Calculated properties

| compound | space group | case | theory | remark | result |
|---|---|---|---|---|---|
| amorphous HfO2 with 6.7 OH per nm² | - | O atom (in a molecule with no bond to the surface; bonded to H and S; donating an H bond to O) of intact adsorbed MeSO3H, coverage 0.84 per nm² | r2SCAN on r2SCAN+rVV10 geometries | one small patch, and a learned potential made the glass; at best metastable, as a reacted form is lower | net Bader charge of the oxygen atom in the ground state -1.36 e; Bader atomic charge q(O) in the core-hole final state, hole charge counted -0.79 e; adsorbate's uptake of Bader electrons in response to core ionisation (overstates the charge transfer) 0.14 |
| bare, unpassivated (100) MgO | - | surface O atom (bonded to Mg, and to C of the adsorbate; 2.0 Å above the adsorbate-free surface's top heavy atom) beside intact adsorbed Mo(CO)6, coverage 0.71 per nm² | r2SCAN on r2SCAN+rVV10 geometries | a bond of the surface opens | net Bader charge of the oxygen atom in the ground state -1.28 e; Bader atomic charge q(O) in the core-hole final state, hole charge counted -0.77 e |
| (101) surface of α-cristobalite SiO<sub>2</sub> with a single-silanol density of 4.9 nm⁻² | - | surface O atom (bonded to H and Si, and to Co of the adsorbate; level with the adsorbate-free surface's top heavy atom) beside the adsorbed product of the step O-Co(C5H5)* + HCOOH → O-Co(O2CH)* + CpH (earlier: CoCp2 binds at O-H and loses Cp as CpH), coverage 0.61 per nm² | r2SCAN on r2SCAN+rVV10 geometries | the product may have lower forms | net Bader charge of the oxygen atom in the ground state -1.45 e; Bader atomic charge q(O) in the core-hole final state, hole charge counted -0.89 e |
| β-Ga2O3 | C2/m | Al on Ga's site next to Sn on Ga's site, charge +1, on the Ga site with 6 O at 1.94 to 2.07 Å | DFT-r2SCAN | - | Bader charge on a single O atom at 1.2 Å from the defect centre -1.38 e; Bader charge on a single O atom at 1.4 Å from the defect centre -1.37 e; average net Bader charge of 2 oxygen atoms at a distance of 2.4 Å from the defect centre -1.39 e; Bader charge on a single O atom at 2.5 Å from the defect centre -1.30 e; Bader charge on a single O atom at 2.6 Å from the defect centre -1.31 e; Bader charge on a single Ga atom at 2.7 Å from the defect centre 1.99 e |
| bare α-Al2O3(0001) | - | surface O atom (bonded to 3 Al, and to Nb of the adsorbate; level with the adsorbate-free surface's top heavy atom; one of 3 alike) beside intact adsorbed NbCl5, coverage 0.73 per nm² | r2SCAN on r2SCAN+rVV10 geometries | at best metastable, as a reacted form is lower | net Bader charge of the oxygen atom in the ground state -1.53 e; Bader atomic charge q(O) in the core-hole final state, hole charge counted -0.93 e; full span of initial-state O 1s XPS shifts within the set of like atoms (highest − lowest) 0.55 eV |
| pristine hexagonal La<sub>2</sub>O<sub>3</sub>(0001) | - | O atom (bonded to C, and to La of the surface; accepting an H bond from O) of intact adsorbed acetylacetone (enol), coverage 0.83 per nm² | r2SCAN on r2SCAN+rVV10 geometries | at best metastable, as a reacted form is lower | net Bader charge of the oxygen atom in the ground state -1.27 e |
| m-zirconium dioxide | - | nitrogen–gallium complex (NO–GaZr), charge +2, on the O site with 3 Zr at 2.05 to 2.16 Å | DFT-r2SCAN | - | Bader charge on a single O atom at 1.9 Å from the defect centre -0.88 e; Bader charge on a single O atom at 2.0 Å from the defect centre -0.90 e; average net Bader charge of 2 oxygen atoms at a distance of 2.5 Å from the defect centre -1.35 e; Bader charge on a single Zr atom at 2.7 Å from the defect centre 2.62 e; average net Bader charge of 2 oxygen atoms at a distance of 2.9 Å from the defect centre -1.35 e; average net Bader charge of 2 oxygen atoms at a distance of 3.1 Å from the defect centre -1.31 e |
| ordered Hf<sub>0.5</sub>Zr<sub>0.5</sub>O<sub>2</sub> | Pc | lanthanum–fluorine complex (LaHf–FO), polar orthorhombic phase, Hf and Zr in alternate (001) planes, charge -2, on the O site with 2 Zr at 2.04 to 2.16 Å and 1 Hf at 2.13 Å, atom: O with 2 Zr at 2.06 to 2.29 Å, 1 Hf at 2.18 Å and 1 La at 2.30 Å, 2.3 Å from the defect | DFT-r2SCAN | - | net Bader charge on O in the ground state -1.32 e; shift in the QTAIM atomic charge of O from its value in the defect-free crystal 0.02 e |
| bixbyite yttria | - | hydrogen–silicon complex (H<sub>i</sub>–Si<sub>Y</sub>), charge 0, on the Y site with 6 O at 2.28 Å, atom: O with 3 Y at 2.12 to 2.20 Å, 2.5 Å from the defect | DFT-r2SCAN | - | net Bader charge on O in the ground state -1.41 e; shift in the QTAIM atomic charge of O from its value in the defect-free crystal 0.06 e |